formula; space group; system; method; remark; largest spin moment on one atom [μB]
F4 Mn1 Tl2; I4/mmm, tetragonal; constrained to the Cs2MnF4 lattice; rSCAN; -; 4.602
Cr1 Cs1 O6 S1; P312, trigonal; constrained to the CsMoSO6 lattice; DFT (PBEsol); -; 1.064
Cr1 In1 Pt2; P4/mmm, tetragonal; -1.2% biaxial strain parallel to (001); SCAN; -; 3.690
CsMnCl3 (caesium manganese chloride); Pm-3m, cubic; -1.5% biaxial strain parallel to (001); hybrid DFT (HSE06); -; 4.517
Ga1 Mn2 N1 Ni1; P4/mmm, tetragonal; -; hybrid DFT (HSE06); -; 3.452
Mo1 Te8 V1 W2; P3m1, trigonal; -; rev-vdW-DF2; -; 0.855
Cr1 Na5 Ni4 O10; R-3m, rhombohedral; -; PBE+U; -; 2.960
O1 Sc3 Ti1; Pm-3m, cubic; -; DFT (LDA); "not the ground state; doubtful: differences from other cells or methods may come from unequal k-meshes, smearings or other settings"; 0.000